First-principles data

ordered Mg0.5Zn0.5O in Cmmm, No. 65 was studied in r2SCAN, where its theoretical bandgap equals 2.58 eV. When Mg0.5Zn0.5O (alloy) is measured, the band gap is 4.5 eV (film).
Within PBE, Li8GeO6 in P63cm, No. 185 is found to have a directionally averaged hole effective mass (harmonic mean) of 2.277 mₑ.